Calculated properties

At the DFT-PBEsol level, CdHg5S2Te4 (space group P3m1) shows a formation enthalpy of -0.2 eV/atom.

According to SevenNet-0 (machine-learned potential), Sn6S5Te (space group C2/m) has a formation enthalpy of -0.4 eV/atom.

According to DFT (r2SCAN), Ba2Au2Sn (space group Immm) has a formation enthalpy of -0.8 eV/atom.

At the PET-MAD-S 1.6+D3(BJ) (machine-learned potential) level, NaScSTe (space group Cc) shows a formation enthalpy of -1.7 eV/atom.

According to DFT (r2SCAN), CdZn3S3Te (space group Cm) has a formation enthalpy of -0.8 eV/atom.

At the PET-OMAD-S (machine-learned potential) level, barium tritelluride (space group Cmcm) (remark: doubtful: it relaxed to a cell whose proportions differ from the given one's by over 8%) shows a formation enthalpy of -0.8 eV/atom.

At the DFT-PBEsol level, SrB2C2 (space group I4/mcm) shows a formation enthalpy of -0.3 eV/atom.

According to DFT-PBEsol, BaCdSn2Se4 (space group C2/m) has a formation enthalpy of -0.8 eV/atom.

At the r2SCAN+SOC level, K2PtSeS (space group C2/c) shows a formation enthalpy of -1.1 eV/atom.

At the BLYP level, Y3Au2Zn (space group P4/mmm) shows a formation enthalpy of -0.8 eV/atom.

According to MACE-MPA-0 (machine-learned potential), NbMn4Al (space group F-43m) has a formation enthalpy of -0.3 eV/atom.

According to BLYP, In3Al4Sb7 (space group R3m) (remark: doubtful: it includes the strain energy of another functional's geometry) has a formation enthalpy of -0.3 eV/atom.